Computed values

C16H9ClF3N3O2 (space group Pc, #7) | r2SCAN+rVV10 | distance between nearest carbon atoms 1.38 Å | shortest C–Cl bond length 1.73 Å
AgTaS2 (space group P63/mmc, #194) | r²SCAN | shortest Ag–S bond length 2.40 Å | shortest Ta–S bond length 2.47 Å
SrPdIn4 (space group Cmcm, #63) | r²SCAN | shortest Pd–In bond length 2.67 Å | distance between nearest indium atoms 2.99 Å | shortest Sr–In bond length 3.32 Å
C14H13CuN3OS (space group P-1, #2) | r2SCAN+rVV10 | shortest N–Cu bond length 1.91 Å
Dy3Cu4Sn4 (space group Immm, #71) | r²SCAN | distance between nearest copper atoms 2.58 Å | shortest Cu–Sn bond length 2.61 Å | shortest Dy–Sn bond length 3.03 Å
LiBa2AuSb2 (space group P-6m2, #187) | r2SCAN+rVV10 | shortest Au–Sb bond length 2.78 Å | shortest Li–Sb bond length 2.78 Å | shortest Ba–Au bond length 3.61 Å
Ba2RuIr3O12 (space group Cm) | r²SCAN | shortest Ir–O bond length 1.89 Å | shortest Ru–O bond length 1.90 Å | shortest Ba–O bond length 2.63 Å
TaZnGaAl (space group I-4m2, #119) | r²SCAN | shortest Ta–Al bond length 2.66 Å | shortest Zn–Ga bond length 2.66 Å
Cs3Ga2S4 (space group C2/c, #15) | r2SCAN+rVV10 | shortest Ga–S bond length 2.34 Å | shortest Cs–S bond length 3.34 Å
K2CuMnCl5 (space group Cmc21, #36) | r2SCAN+U+rVV10 | shortest Cu–Cl bond length 2.22 Å | shortest Mn–Cl bond length 2.47 Å | shortest K–Cl bond length 3.02 Å
Cs2InF6 (space group P63mc, #186) | r²SCAN | shortest In–F bond length 2.04 Å | shortest Cs–F bond length 3.10 Å
ScRh4B4 (space group P42/nmc, #137) | r²SCAN | distance between nearest boron atoms 1.80 Å | shortest Rh–B bond length 2.17 Å | shortest Sc–Rh bond length 2.87 Å
GdFeON (space group Pca21, #29) | r²SCAN | shortest Fe–N bond length 1.88 Å | shortest Gd–O bond length 2.23 Å
RbKRu2S4 (space group C2) | r2SCAN+rVV10 | shortest Ru–S bond length 2.25 Å | shortest K–S bond length 3.33 Å | shortest Rb–S bond length 3.33 Å
SrRhAtO6 (space group P312) | r²SCAN | shortest Rh–O bond length 1.99 Å | shortest At–O bond length 2.07 Å | shortest Sr–O bond length 2.52 Å
Y3ThP4 (space group Cmmm) | r²SCAN | shortest Y–P bond length 2.84 Å | shortest Th–P bond length 2.88 Å
K2Zr(OH)6 (space group R-3, #148) | r²SCAN | shortest O–H bond length 0.98 Å | shortest Zr–O bond length 2.11 Å | shortest K–O bond length 2.78 Å
Zr4Ru5Al (space group P4/mmm, #123) | r²SCAN | shortest Ru–Al bond length 2.70 Å | shortest Zr–Ru bond length 2.76 Å
Ca2Pd6Te (space group C2/m, #12) | r²SCAN | shortest Pd–Te bond length 2.58 Å | shortest Ca–Pd bond length 2.98 Å
Rb2NiPd2S4 (space group Fmmm, #69) | r²SCAN | shortest Ni–S bond length 2.21 Å | shortest Pd–S bond length 2.36 Å | shortest Rb–S bond length 3.54 Å
ErReB4 (space group Pbam, #55) | r²SCAN | distance between nearest boron atoms 1.73 Å | shortest Re–B bond length 2.31 Å | shortest Er–B bond length 2.64 Å
Ti4In5Al2 (space group P2/m, #10) | r²SCAN | distance between nearest aluminum atoms 2.58 Å | shortest Ti–Al bond length 2.74 Å | shortest In–Al bond length 2.80 Å | shortest Ti–In bond length 2.95 Å
Mg2MoGa3 (space group Cmcm) | r²SCAN | distance between nearest gallium atoms 2.55 Å | shortest Mo–Ga bond length 2.57 Å | shortest Mg–Ga bond length 2.90 Å
Ba2Ti4O9F2 (space group C2/m, #12) | r²SCAN | shortest Ti–O bond length 1.76 Å | shortest Ti–F bond length 2.19 Å | shortest Ba–F bond length 2.62 Å
Ir3Ge2P2 (space group P21/c, #14) | r²SCAN | shortest Ir–P bond length 2.27 Å | shortest Ir–Ge bond length 2.48 Å
Rb2MnI5 (space group I4mm, #107) | r2SCAN+U+rVV10 | shortest Mn–I bond length 2.71 Å | shortest Rb–I bond length 3.85 Å
Na3Bi (space group Fm-3m, #225) | r2SCAN+rVV10 | shortest Na–Bi bond length 3.28 Å | distance between nearest sodium atoms 3.28 Å
Y2MgIr4Ga3 (space group P-4m2) | r²SCAN | shortest Ir–Ga bond length 2.43 Å | shortest Mg–Ir bond length 2.56 Å | shortest Y–Ga bond length 3.15 Å
KPu2Br6 (space group P-31m, #162) | r2SCAN+rVV10 | shortest Pu–Br bond length 2.94 Å | shortest K–Br bond length 3.24 Å
TiTaWRh (space group F-43m, #216) | r²SCAN | shortest Ta–W bond length 2.73 Å | shortest Ti–Rh bond length 2.73 Å | shortest Ti–W bond length 2.73 Å
EuTl3 (space group P63/mmc, #194) | r²SCAN | distance between nearest thallium atoms 3.31 Å | shortest Eu–Tl bond length 3.38 Å
RbNdCr2O8 (space group P-3m1, #164) | r²SCAN | shortest Cr–O bond length 1.59 Å | shortest Nd–O bond length 2.35 Å | shortest Rb–O bond length 3.05 Å